Computed values

Compound; Case; Theory; Remark; Initial-state O 1s binding energy relative to the average for oxygen in the defect-free film [eV]; Initial-state contribution to the O 1s binding energy shift, referenced to the same atom with no defect present [eV]
InGaZnO4 in a low-density amorphous state at 5.24 g/cm³; "O atom (bonded to 1 In and 3 Zn; 3.16 Å from the defect) at an O vacancy holding one H (charge +1; as H on metal; the missing O was bonded to 1 In and 2 Zn; nearest metals In at 1.9 Å, Zn at 2.2 Å, Zn at 2.3 Å, Zn at 3.3 Å and In at 4.1 Å)"; DFT-r2SCAN; "not checked against measurements; a learned potential made the glass; includes a lasting rearrangement of the glass; without the cell's charged background, about 0.2 eV higher per unit of positive charge; with the core hole its sign may differ"; 0.16; 0.26